{"formula": "Cs2GeI4", "sg": "Cmcm", "xc": "DFT-PBE", "formation energy from the elements [eV/atom]": -1.05}
{"formula": "GeSbTe₂I", "sg": "No. 164", "xc": "r²SCAN+D4", "formation energy from the elements [eV/atom]": -0.16}
{"formula": "WVP₂", "sg": "No. 44", "xc": "DFT-PBEsol", "formation energy from the elements [eV/atom]": -0.74}
{"formula": "SnS", "sg": "No. 11", "xc": "vdW-DF-cx", "formation energy from the elements [eV/atom]": -0.52, "measured": "SnS (Pnma): formation enthalpy = -100 kJ/mol (298 K)"}
{"formula": "CdLi", "sg": "No. 221", "xc": "DFT-r2SCAN", "formation energy from the elements [eV/atom]": -0.24}
{"formula": "BaNa₂Rb₂P₂", "sg": "No. 166", "xc": "DFT-r2SCAN", "formation energy from the elements [eV/atom]": -0.59}
{"formula": "ZnSbBr₄", "sg": "No. 112", "xc": "r²SCAN+rVV10", "formation energy from the elements [eV/atom]": -0.75}
{"formula": "Be₄IBrF₆", "sg": "No. 5", "xc": "DFT-r2SCAN", "formation energy from the elements [eV/atom]": -2.83}
{"formula": "Ca₂P₂Se₆", "sg": "No. 14", "xc": "r²SCAN+rVV10", "formation energy from the elements [eV/atom]": -1.06}
{"formula": "AgCaSb", "sg": "No. 62", "xc": "DFT-r2SCAN", "formation energy from the elements [eV/atom]": -0.80}
{"formula": "La2NCl3", "sg": "Ibam", "xc": "DFT-r2SCAN", "formation energy from the elements [eV/atom]": -2.55}
{"formula": "LaCaN₂H", "sg": "No. 160", "xc": "r²SCAN+rVV10", "formation energy from the elements [eV/atom]": -1.18}
{"formula": "Rh₂CaP₂", "sg": "No. 139", "xc": "DFT-r2SCAN", "formation energy from the elements [eV/atom]": -1.07}
{"formula": "defect chalcopyrite Ga₂HgS₄", "xc": "DFT-r2SCAN", "formation energy from the elements [eV/atom]": -0.68}
{"formula": "Pb₃Sc₄Y₃C₂", "sg": "No. 139", "xc": "DFT-r2SCAN", "formation energy from the elements [eV/atom]": -0.82}
{"formula": "In₂La", "sg": "No. 74", "xc": "DFT-PBEsol", "formation energy from the elements [eV/atom]": -0.56}